First-principles data

Crystal  Case  Functional  Remark  Result
pristine monoclinic HfO$_{2}$($\bar{1}$11)  recoil ejection of Hf from the surface, kick 25° from the outward normal at a random open azimuth to the Hf atom, which has 6 Hf-O bonds to the surface and lies 0.91 Å below the highest atom, 1.31 nm² cell at 0 K, one trajectory after a recoil of 28.91 eV, the departing fragment being the kicked atoms with any ligands that hung on them, less any that have broken away  r2SCAN molecular dynamics  may be off, as the trajectory didn't conserve energy well  total on-site magnetic moment of the departing fragment's atoms at 304.28 fs 0.00 μB; total on-site magnetic moment of the departing fragment's atoms at 346.73 fs 0.00 μB
initially bare wurtzite ZnO(10-10), then modified (O replaced by 2 Cl: 0.7 per nm²)  recoil ejection of ZnCl from the surface, kick along the outward normal to the group ZnCl as a whole with ligands that it shared with its neighbours, which has 2 Zn-O, 1 Zn-Cl and 1 Cl-Zn bonds to the surface and whose Zn lies 1.71 Å below the highest atom, 1.34 nm² cell at 0 K, one trajectory after a recoil of 7.225 eV, the departing fragment being the kicked atoms with any ligands that hung on them, less any that have broken away  r2SCAN molecular dynamics  may be off, as the trajectory didn't conserve energy well  total on-site magnetic moment of the departing fragment's atoms at 202.6 fs 0.00 μB; total on-site magnetic moment of the departing fragment's atoms at 271.6 fs 0.00 μB
bixbyite In$_{2}$O$_{3}$(111) fluorinated with 3.4 bridging F per nm²  recoil ejection of InF from the surface, E$_{kick}$ = 12.94 eV away from the surface along its normal, on InF as a whole incl. bridging ligands, single run, 3 In-O, 2 In-F and 2 F-In anchoring bonds, In 1.50 Å below the topmost atom, 1.78 nm² cell, 0 K, fragment tracked as kicked atoms with attached ligands, dissociated ones removed  r2SCAN molecular dynamics  -  total on-site magnetic moment of the departing fragment's atoms at 139.3 fs 0.00 μB; total on-site magnetic moment of the departing fragment's atoms at 178.28 fs 0.00 μB; total on-site magnetic moment of the departing fragment's atoms at 226.28 fs 0.00 μB; total on-site magnetic moment of the departing fragment's atoms at 289.28 fs 0.00 μB
amorphous SiO2 with 1.4 free OH per nm²  recoil ejection of Si(OH) from the surface, kick along the outward normal to the group Si(OH) as a whole, which has 3 Si-O bonds to the surface and whose Si lies 1.05 Å below the highest atom, 1.45 nm² cell at 0 K, one trajectory after a recoil of 20.29 eV, the departing fragment being the kicked atoms with any ligands that hung on them, less any that have broken away  r2SCAN molecular dynamics  a learned potential made the glass  total on-site magnetic moment of the departing fragment's atoms at 5.77 fs 0.00 μB; total on-site magnetic moment of the departing fragment's atoms at 11.57 fs 0.00 μB; total on-site magnetic moment of the departing fragment's atoms at 18.46 fs 0.00 μB; total on-site magnetic moment of the departing fragment's atoms at 27.92 fs 0.00 μB; total on-site magnetic moment of the departing fragment's atoms at 39.55 fs 0.00 μB; total on-site magnetic moment of the departing fragment's atoms at 57.46 fs 0.00 μB